Compound; Space group; Method; Result
L21 CeAu₂In; -; r2SCAN; "states at the Fermi level per eV per atom of its element (Ce 5d) 0.66; states at the Fermi level per eV per atom of its element (Ce 4f) 0.76; states at the Fermi level per eV per atom of its element (Au 5d) 0.090; states at the Fermi level per eV per atom of its element (In 5s) 0.025; states at the Fermi level per eV per atom of its element (In 5p) 0.53"
orthorhombic Ag₅AuGa₂; Immm, No. 71; r2SCAN; "states at the Fermi level per eV per atom of its element (Ag 4d) 0.052; states at the Fermi level per eV per atom of its element (Au 5d) 0.094; states at the Fermi level per eV per atom of its element (Ga 4s) 0.12; states at the Fermi level per eV per atom of its element (Ga 4p) 0.44"
tetragonal Y₅Sb₄Te; I4/m, No. 87; r2SCAN+rVV10; "states at the Fermi level per eV per atom of its element (Y 4d) 0.34; states at the Fermi level per eV per atom of its element (Sb 5s) 0.002; states at the Fermi level per eV per atom of its element (Sb 5p) 0.066; states at the Fermi level per eV per atom of its element (Te 5s) 0.002; states at the Fermi level per eV per atom of its element (Te 5p) 0.043"
Zr5RhCu4; P4/mmm; r2SCAN; "states at the Fermi level per eV per atom of its element (Zr 4d) 0.88; states at the Fermi level per eV per atom of its element (Rh 4d) 0.56; states at the Fermi level per eV per atom of its element (Cu 3d) 0.13"
orthorhombic V₃SnN; Cmcm, No. 63; r2SCAN; "states at the Fermi level per eV per atom of its element (V 3d) 0.71; states at the Fermi level per eV per atom of its element (Sn 5s) 0.015; states at the Fermi level per eV per atom of its element (Sn 5p) 0.10; states at the Fermi level per eV per atom of its element (N 2p) 0.051"
tetragonal MnNi₅Te; P4/mmm, No. 123; r2SCAN; "states at the Fermi level per eV per atom of its element (Mn 3d) 0.12; states at the Fermi level per eV per atom of its element (Ni 3d) 0.60; states at the Fermi level per eV per atom of its element (Te 5s) 0.023; states at the Fermi level per eV per atom of its element (Te 5p) 0.29"
tetragonal CaRuIrP₂; I4̄m2, No. 119; r2SCAN; "states at the Fermi level per eV per atom of its element (Ca 3d) 0.24; states at the Fermi level per eV per atom of its element (Ru 4d) 0.37; states at the Fermi level per eV per atom of its element (Ir 5d) 0.24; states at the Fermi level per eV per atom of its element (P 3p) 0.16"
hexagonal Hf₆ZnBi₂; P6̄2m, No. 189; r2SCAN; "states at the Fermi level per eV per atom of its element (Hf 5d) 0.55; states at the Fermi level per eV per atom of its element (Zn 3d) 0.026; states at the Fermi level per eV per atom of its element (Bi 6s) 0.004; states at the Fermi level per eV per atom of its element (Bi 6p) 0.059"
tetragonal NbPt₅Zn₄; P4/mmm, No. 123; r2SCAN; "states at the Fermi level per eV per atom of its element (Nb 4d) 0.92; states at the Fermi level per eV per atom of its element (Pt 5d) 0.20; states at the Fermi level per eV per atom of its element (Zn 3d) 0.009"
hexagonal Ba₃In₂Ga₃; P6₃/mmc, No. 194; r2SCAN; "states at the Fermi level per eV per atom of its element (Ba 5d) 0.45; states at the Fermi level per eV per atom of its element (In 5s) 0.025; states at the Fermi level per eV per atom of its element (In 5p) 0.25; states at the Fermi level per eV per atom of its element (Ga 4s) 0.031; states at the Fermi level per eV per atom of its element (Ga 4p) 0.33"
orthorhombic Ta₂Nb₃; Fmmm, No. 69; r2SCAN; "states at the Fermi level per eV per atom of its element (Ta 5d) 1.11; states at the Fermi level per eV per atom of its element (Nb 4d) 1.16"
monoclinic PtAg₄; C2/m, No. 12; r2SCAN; "states at the Fermi level per eV per atom of its element (Pt 5d) 0.39; states at the Fermi level per eV per atom of its element (Ag 4d) 0.050"
YPt2Ga3; P6/mmm; r2SCAN; "states at the Fermi level per eV per atom of its element (Y 4d) 0.46; states at the Fermi level per eV per atom of its element (Pt 5d) 0.27; states at the Fermi level per eV per atom of its element (Ga 4s) 0.029; states at the Fermi level per eV per atom of its element (Ga 4p) 0.26"
hexagonal Hf₄CuAlN₂; P6̄m2, No. 187; r2SCAN; "states at the Fermi level per eV per atom of its element (Hf 5d) 0.55; states at the Fermi level per eV per atom of its element (Cu 3d) 0.12; states at the Fermi level per eV per atom of its element (Al 3p) 0.11; states at the Fermi level per eV per atom of its element (N 2p) 0.083"
tetragonal Ca₅Pd₂Ge; I4/mcm, No. 140; r2SCAN; "states at the Fermi level per eV per atom of its element (Ca 3d) 0.38; states at the Fermi level per eV per atom of its element (Pd 4d) 0.085; states at the Fermi level per eV per atom of its element (Ge 4s) 0.027; states at the Fermi level per eV per atom of its element (Ge 4p) 0.52"
cubic CaYPd₄; F4̄3m, No. 216; r2SCAN; "states at the Fermi level per eV per atom of its element (Ca 3d) 0.22; states at the Fermi level per eV per atom of its element (Y 4d) 0.81; states at the Fermi level per eV per atom of its element (Pd 4d) 0.38"
Cu3Au-type VIr₃; -; r2SCAN; "states at the Fermi level per eV per atom of its element (V 3d) 0.62; states at the Fermi level per eV per atom of its element (Ir 5d) 0.35"
Eu4N2HBr; R-3m; r2SCAN; "states at the Fermi level per eV per atom of its element (Eu 5d) 0.12; states at the Fermi level per eV per atom of its element (Eu 4f) 1.22; states at the Fermi level per eV per atom of its element (N 2p) 0.12; states at the Fermi level per eV per atom of its element (H 1s) 0.008; states at the Fermi level per eV per atom of its element (Br 4p) 0.032"
cubic NbCr; Pm3̄m, No. 221; r2SCAN; "states at the Fermi level per eV per atom of its element (Nb 4d) 0.56; states at the Fermi level per eV per atom of its element (Cr 3d) 1.08"
orthorhombic Sc₂NiIrIn₄; Amm2, No. 38; r2SCAN; "states at the Fermi level per eV per atom of its element (Sc 3d) 0.79; states at the Fermi level per eV per atom of its element (Ni 3d) 0.41; states at the Fermi level per eV per atom of its element (Ir 5d) 0.36; states at the Fermi level per eV per atom of its element (In 5s) 0.035; states at the Fermi level per eV per atom of its element (In 5p) 0.35"
tetragonal Sc₃Ag₂; I4/mmm, No. 139; r2SCAN; "states at the Fermi level per eV per atom of its element (Sc 3d) 0.79; states at the Fermi level per eV per atom of its element (Ag 4d) 0.055"
cubic CaMgAg₄; F4̄3m, No. 216; r2SCAN; "states at the Fermi level per eV per atom of its element (Ca 3d) 0.79; states at the Fermi level per eV per atom of its element (Ag 4d) 0.053"
MgCu4Sn-type LaMgNi₄; -; r2SCAN; "states at the Fermi level per eV per atom of its element (La 5d) 0.28; states at the Fermi level per eV per atom of its element (La 4f) 0.063; states at the Fermi level per eV per atom of its element (Ni 3d) 0.70"
tetragonal Ti₅NbZn₄; P4/mmm, No. 123; r2SCAN; "states at the Fermi level per eV per atom of its element (Ti 3d) 0.72; states at the Fermi level per eV per atom of its element (Nb 4d) 0.48; states at the Fermi level per eV per atom of its element (Zn 3d) 0.009"